{"compound": "Ba2TiMnSb4", "space_group": "I-4m2", "system": "(100) surface, 11.1 Å film", "method": "DFT (PBEsol)", "remark": "doubtful: it includes the strain energy of another functional's geometry", "E_surf [J/m²]": 0.88}
{"compound": "NaBeAs(11-20) surface", "space_group": "P63/mmc", "system": "5.7 Å thick film", "method": "DFT (PBE)", "E_surf [J/m²]": 1.01}
{"compound": "ordered In0.5Al0.5Sb(11-20) surface", "space_group": "P3m1", "system": "6.7 Å thick film", "method": "DFT-LDA", "remark": "doubtful: it includes the strain energy of another functional's geometry", "E_surf [J/m²]": 0.56}
{"compound": "fcc Fe(110) surface", "space_group": "Fm-3m", "system": "9.9 Å thick film", "method": "EAM (force field)", "E_surf [J/m²]": 2.38, "measured": "Fe (γ, Fm-3m): mean surface energy = 2.15 J/m² (high temperature, near melting point)"}